| Formula | System | Theory | Formation energy [eV/atom] |
|---|---|---|---|
| Sn₄SeS₃Te₄ | 2D form | PBE+D3(BJ) | -0.12 |